Simulation summary

compound & system & theory & remark & energy of the O interstitial relative to the lowest-energy O configuration there [eV] \\
\hline
O diffusion along the coincidence interface of Ir(111) with O-terminated α-quartz SiO2(0001) & 13:4 coincidence cell, rotation angle 13.9°, SiO₂ strained by -0.4% and -0.4% & GGA-PBEsol & the same calculation in r2SCAN missed its lab check; an idealized interface; metastable, as the host can rebuild around the defect & 0.00 \\